| formula | case | method | remark | V_Ir formation energy [eV] |
|---|---|---|---|---|
| Ir self-diffusion along the coincidence interface of Ir(111) with Ti-terminated TiN(111) | 16:13 surface unit cells, twist angle 13.9°, in-plane strain in TiN of 0.8% and 0.8% | DFT-PBEsol | the same calculation in r2SCAN missed its lab check; an idealized interface; metastable, as the host can rebuild around the defect | 1.47 |